DFT results

Compound  Space group  System  Functional  Cell volume per atom [Å³/atom]
Sc3FeN  Pm-3m  -  DFT (PBEsol)  16.1
ilmenite-type ZnTiO3  R-3  +1% biaxial strain in the (0001) plane  rigid-ion Morse (force field)  10.5
CaIn2  P63/mmc  -  DFT (PBEsol)  26.2
Zr4VMo5Ir2  Amm2  -  DFT (PBEsol)  17.1